Au2Cs3Br (P4/mmm) by HLE16 => harmonic average of the effective mass of holes over crystal directions 0.635 m_0
ZnBeS2 (P-4m2) by r2SCAN => harmonic average of the effective mass of holes over crystal directions 0.463 m_0